First-principles data

Within HSE, CaMg2Cu3As3 [P4/nmm] is found to have a net magnetization of 0.00 μB per atom.
Ba3CuTaN4 [P4/nmm] was studied in r²SCAN, where its net magnetization equals 0.00 μB per atom.
Within r²SCAN, LiLaSiO4 [Pna21] is found to have a net magnetization of 0.00 μB per atom.
Fe3O(BO3)2 [P-1] was studied in r2SCAN+U, where its net magnetization equals 0.00 μB per atom.